Relaxed structures from a DFT study of interstitial W at the perfect 60° dislocation in Si (Fd-3m)

They can include metastable forms and reference structures, such as a clean host or a free molecule. Learned potentials proposed many of the starting structures, and made any amorphous part.

The defect in the dipole's cell (Si576W, charge +2, net moment 1.3 μB), relaxed in r2SCAN:
577
Lattice="18.2425 -18.9558 -1.0481 21.6862 18.9558 0.6063 0 0 15.3992" pbc="T T T"
Si 23.821 -0.398 -0.177
Si 25.963 0.447 -0.181
Si 17.626 -2.761 -0.062
Si 19.822 -16.203 0.007
Si 22.108 -15.403 0.021
Si 20.05 -6.721 0.05
Si 22.263 -5.924 0.049
Si 15.475 -3.596 0.005
Si 22.106 -3.557 -0.034
Si 24.317 -2.735 -0.013
Si 15.472 -15.436 0.056
Si 15.642 -13.085 0.14
Si 22.275 -13.034 0.071
Si 17.847 -12.251 0.089
Si 24.548 -12.27 0.112
Si 17.892 -9.891 0.107
Si 24.595 -9.875 0.109
Si 20.103 -9.085 0.081
Si 13.501 -6.83 0.147
Si 26.843 -6.648 0.123
Si 15.643 -5.949 0.086
Si 29.096 -3.301 0.141
Si 11.299 -3.174 0.143
Si 13.542 -9.148 0.176
Si 26.851 -9.074 0.168
Si 29.096 -5.757 0.186
Si 11.341 -9.876 0.35
Si 31.538 -2.635 0.348
Si 10.892 -0.926 0.331
Si 9.127 -6.136 0.486
Si 38.796 -0.428 0.509
Si 32.232 -0.327 0.451
Si 34.506 0.392 0.518
Si 6.91 -6.774 0.612
Si 9.144 -3.852 0.593
Si 34.934 2.73 0.716
Si 4.992 -2.744 0.757
Si 30.801 3.844 0.87
Si 33.024 6.776 0.897
Si 5.436 -0.409 0.969
Si 7.709 0.314 1.039
Si 1.145 0.41 0.971
Si 30.813 6.121 1.037
Si 8.4 2.622 1.133
Si 28.596 9.878 1.148
Si 29.043 0.91 1.23
Si 28.645 3.179 1.297
Si 10.841 3.291 1.342
Si 10.839 5.745 1.296
Si 13.085 9.06 1.315
Si 26.401 9.132 1.301
Si 24.3 13.069 1.349
Si 17.67 5.91 1.435
Si 24.259 5.92 1.408
Si 13.091 6.635 1.36
Si 19.881 6.707 1.435
Si 26.393 6.804 1.402
Si 19.833 9.07 1.401
Si 15.341 9.86 1.373
Si 22.044 9.876 1.376
Si 22.095 12.237 1.395
Si 15.389 12.255 1.369
Si 17.663 13.018 1.411
Si 24.46 15.421 1.421
Si 15.619 2.725 1.496
Si 22.31 2.742 1.537
Si 17.829 3.544 1.515
Si 24.464 3.575 1.467
Si 17.832 15.386 1.46
Si 20.118 16.185 1.473
Si 13.974 -0.455 1.674
Si 20.533 -0.416 1.728
Si 16.113 0.389 1.663
Si 22.709 0.401 1.738
Si 27.169 -0.298 1.776
Si 18.755 -15.401 1.94
Si 18.754 -3.568 1.879
Si 25.543 -3.499 1.945
Si 14.376 -2.804 1.924
Si 20.94 -2.762 1.869
Si 16.518 -16.241 1.96
Si 18.933 -13.041 2.003
Si 21.17 -12.239 1.997
Si 21.221 -9.87 2.006
Si 16.798 -9.097 2.036
Si 23.459 -9.08 2.023
Si 16.739 -6.743 2.012
Si 23.42 -6.7 1.986
Si 18.924 -5.928 1.967
Si 25.655 -5.884 2.024
Si 12.363 -3.904 2.048
Si 27.785 -2.61 2.003
Si 14.58 -12.261 2.069
Si 14.614 -9.925 2.097
Si 27.974 -9.921 2.112
Si 30.229 -6.62 2.135
Si 12.437 -6.186 2.123
Si 32.519 -5.884 2.242
Si 10.239 -9.157 2.311
Si 32.641 -3.499 2.278
Si 34.988 -2.766 2.345
Si 31.186 0.709 2.282
Si 10.231 -6.858 2.371
Si 35.507 -0.437 2.436
Si 37.773 0.376 2.452
Si 5.863 -5.957 2.558
Si 8.126 -2.946 2.55
Si 5.939 -3.632 2.655
Si 31.756 2.939 2.74
Si 33.96 3.615 2.664
Si 10.846 -0.893 2.776
Si 34.062 5.943 2.785
Si 2.19 -0.398 2.898
Si 4.477 0.405 2.937
Si 8.568 -0.665 2.96
Si 4.953 2.743 2.994
Si 29.72 6.834 3.001
Si 29.7 9.135 3.04
Si 7.299 3.466 3.06
Si 7.42 5.857 3.094
Si 9.708 6.599 3.198
Si 11.962 9.902 3.221
Si 25.305 9.931 3.223
Si 12.148 2.626 3.322
Si 27.646 3.718 3.341
Si 14.281 5.877 3.307
Si 27.561 6.039 3.268
Si 16.515 6.69 3.346
Si 23.172 6.727 3.333
Si 16.479 9.07 3.308
Si 23.132 9.081 3.295
Si 18.718 9.857 3.325
Si 18.772 12.226 3.334
Si 25.345 12.26 3.258
Si 21.012 13.027 3.33
Si 25.558 2.791 3.412
Si 14.395 3.494 3.385
Si 21.175 3.554 3.445
Si 20.992 5.911 3.369
Si 21.191 15.388 3.389
Si 23.434 16.22 3.372
Si 12.691 0.308 3.503
Si 18.99 2.745 3.461
Si 17.218 -0.424 3.631
Si 19.383 0.398 3.624
Si 23.911 -0.396 3.688
Si 26.075 0.481 3.695
Si 22.107 -3.557 3.815
Si 17.635 -2.766 3.794
Si 24.323 -2.742 3.839
Si 19.82 -16.199 3.857
Si 15.471 -15.435 3.894
Si 22.102 -15.395 3.869
Si 22.272 -13.029 3.92
Si 17.844 -12.253 3.935
Si 20.103 -9.086 3.929
Si 20.051 -6.72 3.897
Si 15.643 -5.955 3.941
Si 22.264 -5.924 3.897
Si 15.486 -3.601 3.85
Si 11.22 -2.994 3.856
Si 15.636 -13.081 3.973
Si 24.545 -12.266 3.959
Si 17.891 -9.892 3.955
Si 24.593 -9.874 3.957
Si 26.848 -9.076 4.016
Si 26.839 -6.651 3.971
Si 29.09 -5.765 4.031
Si 29.081 -3.315 3.982
Si 13.547 -9.181 4.054
Si 13.514 -6.871 4.05
Si 11.341 -9.904 4.201
Si 31.508 -2.648 4.185
Si 32.077 -0.318 4.208
Si 9.138 -6.091 4.321
Si 34.414 0.402 4.324
Si 6.924 -6.753 4.45
Si 9.136 -3.794 4.417
Si 38.807 -0.434 4.366
Si 5.016 -2.746 4.626
Si 34.933 2.728 4.551
Si 30.802 3.785 4.743
Si 33.019 6.744 4.744
Si 1.133 0.416 4.817
Si 5.535 -0.421 4.861
Si 30.807 6.081 4.88
Si 7.879 0.292 4.977
Si 8.433 2.628 4.995
Si 28.601 9.895 4.986
Si 26.413 6.866 5.132
Si 26.395 9.174 5.127
Si 10.856 3.299 5.201
Si 10.846 5.749 5.151
Si 24.289 5.937 5.244
Si 13.096 6.636 5.212
Si 13.087 9.061 5.166
Si 15.344 9.858 5.225
Si 22.044 9.878 5.228
Si 15.392 12.249 5.222
Si 22.096 12.239 5.248
Si 24.306 13.062 5.208
Si 15.61 2.725 5.343
Si 28.722 2.969 5.291
Si 24.445 3.583 5.323
Si 17.664 5.906 5.286
Si 19.875 6.704 5.288
Si 19.832 9.07 5.253
Si 17.666 13.012 5.262
Si 17.836 15.378 5.311
Si 24.475 15.418 5.283
Si 20.118 16.181 5.322
Si 22.297 2.748 5.383
Si 17.827 3.538 5.366
Si 13.842 -0.501 5.497
Si 16.009 0.376 5.499
Si 20.543 -0.417 5.56
Si 22.707 0.406 5.555
Si 18.758 -3.572 5.733
Si 20.943 -2.763 5.719
Si 27.238 -0.328 5.68
Si 16.509 -16.238 5.807
Si 18.75 -15.405 5.792
Si 21.166 -12.242 5.848
Si 23.416 -6.707 5.837
Si 18.932 -5.931 5.818
Si 12.29 -3.737 5.81
Si 25.538 -3.512 5.797
Si 14.378 -2.809 5.761
Si 18.926 -13.044 5.853
Si 14.599 -12.277 5.922
Si 21.217 -9.873 5.857
Si 16.804 -9.096 5.887
Si 23.456 -9.086 5.874
Si 16.747 -6.741 5.862
Si 12.389 -6.061 5.938
Si 25.65 -5.894 5.876
Si 27.785 -2.645 5.859
Si 14.632 -9.951 5.955
Si 27.974 -9.917 5.961
Si 30.228 -6.615 5.984
Si 10.243 -9.142 6.146
Si 32.518 -5.876 6.087
Si 32.641 -3.488 6.119
Si 10.223 -6.84 6.208
Si 34.986 -2.762 6.187
Si 35.466 -0.426 6.248
Si 31.372 0.635 6.214
Si 37.751 0.38 6.285
Si 5.884 -5.96 6.412
Si 8.188 -2.947 6.424
Si 29.093 0.871 6.383
Si 5.985 -3.629 6.519
Si 34.012 3.619 6.52
Si 31.832 2.916 6.584
Si 34.081 5.945 6.632
Si 2.17 -0.395 6.729
Si 4.437 0.418 6.747
Si 4.95 2.749 6.836
Si 29.714 6.852 6.828
Si 8.769 -0.722 6.918
Si 7.298 3.481 6.9
Si 7.418 5.868 6.939
Si 29.705 9.15 6.878
Si 27.513 6.161 7.035
Si 9.707 6.606 7.047
Si 27.565 3.881 7.088
Si 23.137 9.085 7.147
Si 11.962 9.906 7.071
Si 25.32 9.917 7.081
Si 25.362 12.253 7.118
Si 12.15 2.595 7.181
Si 25.554 2.785 7.247
Si 14.392 3.484 7.238
Si 14.279 5.869 7.16
Si 21.001 5.909 7.215
Si 16.514 6.685 7.199
Si 23.182 6.731 7.165
Si 16.478 9.065 7.16
Si 18.716 9.854 7.177
Si 18.769 12.223 7.186
Si 21.008 13.024 7.181
Si 21.183 15.385 7.239
Si 23.419 16.222 7.215
Si 18.994 2.744 7.313
Si 21.18 3.549 7.301
Si 17.217 -0.419 7.447
Si 12.753 0.282 7.425
Si 23.817 -0.407 7.52
Si 19.395 0.397 7.457
Si 25.956 0.437 7.508
Si 17.626 -2.761 7.638
Si 19.822 -16.203 7.708
Si 22.107 -15.403 7.722
Si 20.049 -6.723 7.75
Si 22.261 -5.927 7.749
Si 15.475 -3.597 7.705
Si 22.103 -3.562 7.666
Si 24.313 -2.743 7.686
Si 15.484 -15.438 7.759
Si 15.639 -13.086 7.833
Si 22.274 -13.034 7.771
Si 17.844 -12.252 7.788
Si 24.548 -12.27 7.812
Si 17.892 -9.892 7.806
Si 24.594 -9.876 7.809
Si 20.103 -9.087 7.781
Si 13.5 -6.832 7.845
Si 26.842 -6.65 7.822
Si 15.643 -5.95 7.785
Si 29.093 -3.307 7.839
Si 11.299 -3.175 7.842
Si 13.543 -9.15 7.872
Si 26.85 -9.075 7.868
Si 29.095 -5.76 7.886
Si 11.344 -9.88 8.041
Si 31.537 -2.646 8.043
Si 10.892 -0.927 8.03
Si 32.227 -0.341 8.138
Si 9.13 -6.138 8.182
Si 38.794 -0.427 8.212
Si 34.501 0.388 8.213
Si 6.916 -6.785 8.311
Si 9.144 -3.853 8.292
Si 34.953 2.723 8.416
Si 4.992 -2.743 8.457
Si 30.817 3.825 8.522
Si 33.032 6.771 8.578
Si 5.435 -0.408 8.669
Si 7.709 0.314 8.739
Si 1.144 0.409 8.673
Si 30.827 6.097 8.694
Si 29.042 0.915 8.827
Si 8.399 2.622 8.833
Si 28.607 9.862 8.845
Si 28.664 3.173 8.973
Si 10.841 3.291 9.042
Si 10.839 5.745 8.996
Si 26.37 6.842 8.954
Si 13.085 9.06 9.015
Si 26.399 9.162 9.01
Si 17.674 5.91 9.136
Si 24.252 5.923 9.1
Si 13.091 6.635 9.061
Si 19.887 6.707 9.137
Si 19.834 9.07 9.103
Si 15.342 9.86 9.074
Si 22.045 9.876 9.079
Si 22.095 12.236 9.097
Si 15.389 12.255 9.071
Si 17.663 13.018 9.112
Si 24.301 13.068 9.051
Si 24.46 15.42 9.121
Si 15.619 2.725 9.196
Si 22.308 2.74 9.244
Si 17.829 3.544 9.215
Si 24.459 3.578 9.169
Si 17.831 15.386 9.161
Si 20.117 16.185 9.174
Si 13.973 -0.455 9.374
Si 20.537 -0.416 9.429
Si 16.113 0.388 9.364
Si 22.716 0.398 9.439
Si 27.184 -0.288 9.455
Si 18.755 -15.402 9.644
Si 18.754 -3.569 9.579
Si 25.544 -3.497 9.643
Si 14.375 -2.806 9.623
Si 20.94 -2.763 9.569
Si 16.519 -16.242 9.666
Si 18.931 -13.041 9.703
Si 21.169 -12.239 9.697
Si 21.221 -9.87 9.706
Si 16.799 -9.098 9.736
Si 23.459 -9.08 9.723
Si 16.738 -6.744 9.711
Si 23.421 -6.7 9.685
Si 18.924 -5.929 9.667
Si 25.656 -5.883 9.723
Si 12.361 -3.906 9.748
Si 27.786 -2.604 9.699
Si 14.583 -12.262 9.768
Si 14.614 -9.925 9.794
Si 27.973 -9.921 9.811
Si 30.228 -6.62 9.836
Si 12.437 -6.189 9.822
Si 32.517 -5.883 9.943
Si 31.158 0.697 9.95
Si 10.24 -9.162 10.002
Si 32.638 -3.497 9.98
Si 34.985 -2.766 10.045
Si 10.229 -6.86 10.069
Si 35.495 -0.434 10.138
Si 8.127 -2.947 10.249
Si 37.765 0.377 10.154
Si 5.864 -5.958 10.252
Si 5.94 -3.633 10.352
Si 31.763 2.922 10.384
Si 33.964 3.607 10.357
Si 10.846 -0.894 10.475
Si 34.064 5.935 10.466
Si 2.19 -0.398 10.599
Si 4.477 0.406 10.637
Si 8.568 -0.665 10.659
Si 4.953 2.743 10.694
Si 29.741 6.814 10.65
Si 29.705 9.12 10.746
Si 7.299 3.467 10.76
Si 7.419 5.858 10.794
Si 27.488 6.118 10.836
Si 9.708 6.6 10.898
Si 11.961 9.902 10.921
Si 25.306 9.935 10.935
Si 12.147 2.626 11.022
Si 27.697 3.614 11.029
Si 14.283 5.877 11.006
Si 16.517 6.69 11.046
Si 23.188 6.727 11.039
Si 16.479 9.07 11.009
Si 23.134 9.081 11
Si 18.718 9.857 11.026
Si 18.772 12.226 11.034
Si 25.346 12.262 10.963
Si 21.012 13.027 11.03
Si 25.56 2.799 11.112
Si 14.395 3.494 11.085
Si 21.173 3.553 11.147
Si 21.003 5.912 11.072
Si 21.191 15.388 11.089
Si 23.433 16.22 11.072
Si 12.69 0.308 11.202
Si 18.989 2.745 11.162
Si 17.219 -0.424 11.331
Si 19.385 0.398 11.325
Si 23.927 -0.397 11.388
Si 26.091 0.495 11.384
Si 15.485 -3.601 11.55
Si 22.109 -3.556 11.515
Si 17.634 -2.767 11.494
Si 24.326 -2.743 11.539
Si 19.821 -16.199 11.559
Si 15.462 -15.437 11.597
Si 22.103 -15.395 11.57
Si 22.273 -13.029 11.62
Si 17.843 -12.254 11.635
Si 20.103 -9.086 11.63
Si 20.051 -6.72 11.596
Si 15.643 -5.956 11.64
Si 22.265 -5.923 11.597
Si 11.221 -2.993 11.555
Si 15.633 -13.082 11.674
Si 24.545 -12.266 11.659
Si 17.89 -9.892 11.655
Si 24.593 -9.873 11.656
Si 26.849 -9.075 11.716
Si 26.839 -6.649 11.67
Si 29.089 -5.762 11.731
Si 29.08 -3.31 11.679
Si 13.551 -9.181 11.753
Si 13.512 -6.87 11.75
Si 11.335 -9.883 11.904
Si 31.502 -2.641 11.885
Si 32.042 -0.302 11.904
Si 9.141 -6.09 12.021
Si 34.393 0.405 12.026
Si 6.926 -6.745 12.146
Si 9.137 -3.792 12.116
Si 38.805 -0.433 12.065
Si 5.016 -2.745 12.323
Si 34.919 2.728 12.255
Si 30.812 3.748 12.368
Si 1.132 0.416 12.516
Si 33.091 6.762 12.459
Si 5.536 -0.42 12.559
Si 30.895 6.111 12.579
Si 7.88 0.292 12.676
Si 8.433 2.628 12.694
W 28.637 5.317 12.742
Si 28.608 9.905 12.676
Si 26.411 9.182 12.835
Si 28.768 2.793 12.904
Si 10.856 3.299 12.9
Si 10.846 5.749 12.85
Si 13.096 6.637 12.911
Si 26.403 6.874 12.86
Si 13.087 9.062 12.866
Si 15.342 9.859 12.925
Si 22.044 9.878 12.93
Si 22.097 12.239 12.948
Si 15.391 12.251 12.923
Si 24.307 13.064 12.911
Si 15.608 2.725 13.043
Si 24.442 3.581 13.016
Si 17.667 5.906 12.986
Si 24.292 5.926 12.961
Si 19.879 6.704 12.989
Si 19.832 9.07 12.953
Si 17.665 13.013 12.962
Si 17.835 15.379 13.011
Si 24.475 15.419 12.983
Si 20.117 16.182 13.022
Si 22.295 2.747 13.083
Si 17.825 3.538 13.066
Si 13.842 -0.5 13.197
Si 16.009 0.377 13.198
Si 20.549 -0.415 13.259
Si 22.715 0.406 13.253
Si 18.759 -3.571 13.432
Si 20.944 -2.762 13.418
Si 27.249 -0.306 13.391
Si 16.504 -16.237 13.508
Si 18.748 -15.405 13.492
Si 21.167 -12.241 13.548
Si 23.419 -6.702 13.536
Si 18.932 -5.93 13.517
Si 12.29 -3.734 13.51
Si 25.543 -3.502 13.498
Si 14.379 -2.807 13.461
Si 18.927 -13.043 13.553
Si 14.607 -12.275 13.627
Si 21.219 -9.872 13.557
Si 16.804 -9.095 13.587
Si 23.458 -9.083 13.573
Si 16.747 -6.741 13.562
Si 12.39 -6.058 13.64
Si 25.655 -5.887 13.576
Si 27.793 -2.63 13.559
Si 14.631 -9.949 13.659
Si 27.974 -9.916 13.661
Si 30.228 -6.612 13.684
Si 32.516 -5.871 13.787
Si 32.638 -3.479 13.819
Si 10.241 -9.133 13.855
Si 10.223 -6.832 13.912
Si 34.985 -2.759 13.886
Si 35.458 -0.422 13.946
Si 31.376 0.659 13.931
Si 37.747 0.381 13.984
Si 5.882 -5.956 14.11
Si 8.188 -2.947 14.124
Si 5.985 -3.626 14.216
Si 29.101 0.838 14.227
Si 33.982 3.621 14.218
Si 31.783 2.951 14.296
Si 2.17 -0.394 14.428
Si 4.438 0.418 14.446
Si 34.09 5.94 14.368
Si 4.952 2.749 14.536
Si 8.769 -0.722 14.617
Si 7.299 3.482 14.6
Si 7.419 5.868 14.638
Si 29.697 6.902 14.599
Si 29.695 9.188 14.577
Si 9.708 6.607 14.746
Si 27.586 3.887 14.765
Si 27.481 6.235 14.832
Si 23.14 9.083 14.845
Si 11.962 9.908 14.77
Si 25.323 9.913 14.787
Si 25.363 12.25 14.818
Si 12.15 2.595 14.881
Si 25.566 2.802 14.93
Si 14.391 3.484 14.938
Si 14.279 5.869 14.859
Si 21.004 5.911 14.918
Si 16.513 6.685 14.897
Si 23.186 6.73 14.877
Si 16.477 9.065 14.858
Si 18.714 9.855 14.876
Si 18.769 12.223 14.885
Si 21.007 13.024 14.88
Si 21.183 15.385 14.937
Si 23.419 16.223 14.914
Si 18.992 2.744 15.011
Si 21.178 3.55 14.999
Si 17.217 -0.419 15.146
Si 12.753 0.282 15.125
Si 19.395 0.397 15.154
